First-principles data

DFT-HSE06 gives neutral Asᵢ in CrAsSe (space group Pca2₁) (relative to the pure elements, supercell of 24 atoms) (remark: doubtful: it includes the strain energy of another functional's geometry) a defect formation energy of 4.63 eV.
DFT-PBEsol gives neutral V_Rh in TiRhCoIn (space group I4̄m2) (relative to the pure elements, supercell of 32 atoms) a defect formation energy of 1.15 eV.
DFT-PBEsol gives neutral Oᵢ in Ta₄NbMo₃ (space group Pmmm) (relative to the pure elements, supercell of 32 atoms) a defect formation energy of -2.52 eV.
r2SCAN+rVV10 gives neutral V_O (site 2 of 4) in Sr₃HfNb₂O₉ (space group P4/mmm) (relative to the pure elements, supercell of 30 atoms) a defect formation energy of 6.84 eV.
AM05 predicts that neutral V_Sn (3-fold site) in PbSn₂ZnS₄ (space group Cm) (relative to the pure elements, supercell of 32 atoms) (remark: doubtful: it includes the strain energy of another functional's geometry) has a defect formation energy of 1.53 eV.
PET-OMat-S (machine-learned potential) gives neutral V_N (site 2 of 3) in Hf₂MoN₃ (space group P6̄m2) (relative to the pure elements, supercell of 48 atoms) a defect formation energy of 0.92 eV.
DFT-PBEsol predicts that neutral V_Ga (site 2 of 3) in Ga₃Al₃N₅As (space group P3m1) (relative to the pure elements, supercell of 48 atoms) has a defect formation energy of 2.10 eV.
r2SCAN+rVV10+SOC gives a neutral Pt vacancy in ZrIr2Pt (space group P4/mmm) (32-atom cell, from the pure elements) (remark: doubtful: it includes the strain energy of another functional's geometry) a defect formation energy of 3.68 eV.
DFT-r2SCAN predicts that neutral V_Ti (site 1 of 2) in ZrTi₄N₂ (space group R3̄m) (relative to the pure elements, supercell of 28 atoms) has a defect formation energy of 3.03 eV.
PET-MAD-S 1.6 (machine-learned potential) predicts that neutral V_Zn (next to 2 Se and 2 Te) in HgZn₃SeTe₃ (space group Amm2) (relative to the pure elements, supercell of 32 atoms) has a defect formation energy of 1.80 eV.
r2SCAN+SOC predicts that neutral V_Au (next to 6 Au, 4 Cu and 2 Ga) in Au₆Cu₃Ga₂ (space group P1̄) (relative to the pure elements, supercell of 33 atoms) (remark: doubtful: it includes the strain energy of another functional's geometry) has a defect formation energy of 0.38 eV.
r2SCAN+SOC predicts that neutral V_W in Nb₆WRh (space group Pm3̄) (relative to the pure elements, supercell of 32 atoms) has a defect formation energy of 2.83 eV.